Compound & Space group & System & Theory & Remark & Result \\
\hline
Ca9CdO10 & C2/m & Cd vacancy, in the growth that favours it most & r2SCAN with HSE06 band edges & further charges may be stable & formation energy with Fermi level in mid gap 0.83 eV \\
AgMgVO4(100) slab & Pnma & a half layer of Mg termination above 3 O, from the bulk band edges & r²SCAN & - & electron affinity 2.9 eV \\
BaNbSbO6 & P-31c & Eu incorporated on the Ba sublattice & HSE & - & transition level above valence band (+1/0) 2.67 eV; transition level below conduction band (+1/0) 1.54 eV \\
Sc4GeS2 & Cmcm & - & r²SCAN & - & formation energy -1.5 eV per atom \\
polar orthorhombic HfO2 & Pca2_1 & W incorporated on the Hf sublattice & r2SCAN with HSE06 band edges & - & unpaired electrons (charge -4) 0.00 \\
Ti6Ga2C(110) slab & Fm-3m & a half layer of Ti termination above Ti2Ga2C & r²SCAN & - & outer atoms move out from slab middle (Ti) -0.17 Å \\
Sc2In4O9 & P-3c1 & Mg incorporated on the Sc sublattice & HSE & further charges may be stable & transition level above valence band (0/-1) 0.63 eV; transition level below conduction band (0/-1) 3.38 eV \\
LaSb3O9 & Cmcm & La on the Sb site, position 4a, x/a = 0, y/b = 0, z/c = 0 & r2SCAN with HSE06 band edges & further charges may be stable & emission width at 300 K (electron capture at charge -1) 0.67 eV \\
HfS2 & P63/mmc & Sc on Hf's site & r2SCAN+rVV10 with HSE06 band edges & further charges may be stable & transition level above valence band (0/-1) 0.21 eV; transition level below conduction band (0/-1) 1.67 eV \\
CrSbS4 & C2/m & - & r2SCAN+rVV10 & - & energy above hull 19 meV/atom; cohesive energy 3.72 eV/atom; density 3.97 g/cm³; formation energy with spin-orbit coupling -0.570 eV/atom \\
InGa3O6 & Cm & F incorporated on the O sublattice, position 2a, x/a = 0.99, y/b = 0, z/c = 0.68 & HSE & The perfect crystal gains by a distortion that a defect or a carrier set off in another calculation, so it is probably unstable at 0 K, and these numbers are for the undistorted form & transition level above valence band (+1/0) 3.33 eV; transition level below conduction band (+1/0) 0.02 eV \\
cubic diamond (C) & - & complex formed by substitutional Mg and the vacancy & HSE & another spin is within 0.1 eV & net spin moment (charge +1) 1 μB; net spin moment (charge -1) 3 μB \\
V0.75Ti0.25O2 & Pmma & randomly substituted solid solution & r2SCAN+U & The cell didn't keep the structure that is given, since the atoms of one kind of site moved 0.11 Å together, so its values are those of a distorted form & mean lengths of the given structures bonds (V–O) 1.94 Å; mean lengths of the given structures bonds (Ti–O) 1.96 Å \\
BaGeF6 & R-3m & Al incorporated on the Ge sublattice & r2SCAN with HSE06 band edges & further charges may be stable & zero phonon line (electron capture at charge 0) 5.68 eV; relaxation energy (electron capture at charge 0) 2.68 eV; mean phonon energy (electron capture at charge 0) 55 meV; lower bound on the Huang Rhys factor (electron capture at charge 0) 48.5; classical barrier to nonradiative capture (electron capture at charge 0) 0.84 eV; emission peak if radiative (electron capture at charge 0) 3.00 eV \\
CsMn2V2O7Cl(010) slab & Pma2 & a half layer of Mn2Cl2 termination above Cs & r2SCAN+U & - & calculated gap at face 1.40 eV \\
sodalite-type Mg4P6N12S & - & O incorporated on the N sublattice & r2SCAN with HSE06 band edges & - & emission width at 300 K (hole capture at charge -1) 0.76 eV \\